trigonal Sc₂GeSb₂Te₇ in P-3m1; rVV10; single-crystal elastic constant C13 19.08 GPa; single-crystal elastic constant C33 46.00 GPa; single-crystal elastic constant C44 14.79 GPa; Poisson's ratio from the Hill-averaged bulk and shear moduli 0.268
monoclinic InGa₃P₂As₂ in Cm; rev-vdW-DF2; theoretical energy gap 0.59 eV
rhombohedral Ti₃S₃Se₂Te in R3; HSE06+D3(BJ); lowest ω_opt(Γ) (< 0 if imaginary) 111.7 cm^-1
ZrRu3B in Pm-3m, on the lattice of TaRu3B; HSE03+SOC; density of states within about 0.2 eV of the Fermi energy 0.314 states/eV per atom
TaVMoS6 in P3m1; r2SCAN+D3(BJ) (remark: doubtful); V/N 18.2 Å3/atom
Sr2PdH4 in I4/mmm; PBEsol; heat of formation -0.58 eV/atom
tetragonal ZnTl₂Se₄ in I-4; PBEsol; V/N 27.2 Å3/atom
BeZnSe2 in P-4m2; HISS; theoretical energy gap 3.90 eV
tetragonal Na₃Cd₂Cl₇ in I4/mmm; r²SCAN; ρ_calc 2.777 g cm⁻³; mean nearest-neighbor separation 2.656 Å; a-axis length 5.201 Å; unit-cell parameter c 23.96 Å; first-shell ⟨d⟩ at the Na site 3.468 Å
tetragonal Ba₂MgSe₂I₂ in I4/mmm, on the lattice of Ba2MgS2I2; r²SCAN; mean nearest-neighbor separation 2.942 Å; mean bond length between the Se site and its 2 nearest neighbours 2.506 Å
Sr8CoIrAu2 in I4/mmm; BLYP; magnetic moment 0.03 Bohr magnetons per atom
rhombohedral TiNbP₂ in R3m, on the lattice of ScNbP2; r²SCAN; density of states within about 0.2 eV of the Fermi energy 0.748 states/eV per atom; mean Fermi speed 3.122 10⁵ m/s; orientationally averaged unscreened plasma frequency 3.497 eV; Drude plasma frequency for light polarized in the basal plane 3.342 eV; c-axis Drude plasma frequency 3.788 eV; direction-averaged ρλ 13.49 10⁻¹⁶ Ω m²
tetragonal SrO₂ in I4/mmm; r²SCAN; εs 12.3
monoclinic CdHgZn₂Te₂Se₂ in P2; MACE-MPA-0+D3(BJ) (machine-learned potential); heat of formation -0.39 eV/atom
HfSi3O8 in C2/m; PBEsol; Debye temperature from elastic constants 820.5 K
tetragonal BaCuPF in P4/nmm, on the lattice of BaMnPF; PBEsol; density of states within about 0.2 eV of the Fermi energy 0.482 states/eV per atom
monoclinic Ag₂PbO₂ in C2/c, -2.4% biaxial strain in the (010) plane; PBEsol (remark: without LO-TO splitting); top zone-centre optical mode 509 cm^-1
monoclinic CaPbO₃ in C2/m; WC; conduction-band effective mass 0.30 mₑ
tetragonal Ta₂RuAlN₂ in P4/nmm; HSE06; theoretical energy gap 0.00 eV
rhombohedral TlCd₂BO₃BrCl in R3; HSE06; ρ_calc 4.255 g cm⁻³; mean nearest-neighbor separation 2.024 Å; a-axis length 5.236 Å; unit-cell parameter c 29.75 Å; mean bond length between the Tl site and its 6 nearest neighbours 3.375 Å
Cu2SiSeTe2 in Cmc21; LDA (remark: doubtful: the gap is so narrow that the bands may be inverted); conduction-band effective mass 0.41 mₑ
cubic LiHfPtGa in F-43m; MACE-MPA-0 (machine-learned potential) (remark: without LO-TO splitting); top zone-centre optical mode 407 cm^-1
rhombohedral BaPbSe₂ in R-3m; r²SCAN; conduction-band effective mass 0.26 mₑ
rhombohedral InVO₂ in R-3m; r²SCAN; a-axis length 2.990 Å; unit-cell parameter c 20.10 Å; ρ_calc 6.331 g cm⁻³; mean nearest-neighbor separation 2.089 Å; d_min(O–first shell) 2.014 Å; longest center-to-vertex distance in the O coordination polyhedron 2.014 Å